## V2Mo3Zn8Al7 (space group I4/mmm)
DFT (r2SCAN) results
maximum magnetic moment on an individual atom: 0.40 μB
volume magnetization μ0M: 0.02 T
Fermi-level spin polarization magnitude: 31 %
energy gain of the FM state over the most stable alternative spin configuration: 0.0 meV per magnetic atom

## NiHfO₃ (space group R3̄)
r²SCAN+U results
maximum magnetic moment on an individual atom: 1.72 μB
volume magnetization μ0M: 0.00 T
energy gain of the FM state over the most stable alternative spin configuration: -2 meV per magnetic atom

## CeYb₄O₅ (space group R3̄m)
r²SCAN+U results
remark: the magnetic order is undecided
maximum magnetic moment on an individual atom: 0.94 μB
volume magnetization μ0M: 0.10 T
Fermi-level spin polarization magnitude: 31 %

## Mn2Rh2Al (space group I4/mmm)
DFT (r2SCAN) results
maximum magnetic moment on an individual atom: 3.81 μB
volume magnetization μ0M: 0.00 T
Fermi-level spin polarization magnitude: 0.0 %
energy gain of the FM state over the most stable alternative spin configuration: -267 meV per magnetic atom